Computed values

single tin adatom on suspended monolayer ZrS2 (1T polytype) without defects, at its final position after adsorption by r²SCAN+rVV10 (remark: the spin state depends on the k-mesh) -> Sn magnetic moment (Hirshfeld) 0.03 μB, net spin moment 2 μB
one Sn atom on a substrate-free InSe single layer with an isolated Se vacancy in the uppermost Se plane, at the global minimum of the potential energy surface by r²SCAN+rVV10 -> Sn magnetic moment (Hirshfeld) 0.00 μB, net spin moment 0 μB